First-principles data

BaCr2O4 [Pmmn, No. 59] was studied in r2SCAN+DMFT at 600 K with no U on the anions, where its photon energy at which an insulator's absorption reaches 5 per μm by DMFT equals 2.6 eV, its solar absorptance of an insulator's 200 nm film by DMFT equals 21 %, its absorption coefficient at 633 nm by DMFT equals 0.6 per μm, its reflectance at 633 nm by DMFT equals 16 % and its gap of the paramagnet in DMFT's optics equals 1.7 eV.
Ca3Ge9B36C [R3m, No. 160] was studied in r2SCAN meta-GGA, where its density equals 3.84 g/cm³, its energy above competing phases equals -7 meV/atom and its cohesive energy equals 5.77 eV/atom.
Within r2SCAN meta-GGA, the (010) surface of MgCd3Te4 [Amm2] is found to have a surface energy of 0.4 J/m2.
Within Meep, on r2SCAN, pyrite-type SiP2 is found to have a wire-grid extinction ratio at 193 nm of 21.4 dB and a wire-grid transmittance at 193 nm of 46 %.
Within Meep, on r2SCAN, δ-NbN is found to have a wire-grid extinction ratio at 248 nm of 21.5 dB and a wire-grid transmittance at 248 nm of 48 %.
Within perturbation theory (r2SCAN), Ba3BiN [P63/mmc, No. 194] is found to have an electronic permittivity, as AMSET was given it of 9.6.
wolframite InTaO4 [P2/c, No. 13] was studied in Meep, on r2SCAN with the gap of HSE06, where its efficiency of a flat lens's zone at 633 nm equals 30.6 %.
ZrTi2Fe9 [R-3m, No. 166] was studied in r2SCAN meta-GGA, where its density equals 7.08 g/cm³, its energy above competing phases equals 25 meV/atom, its cohesive energy equals 4.89 eV/atom and its states at Fermi level equals 0.37 per eV per atom.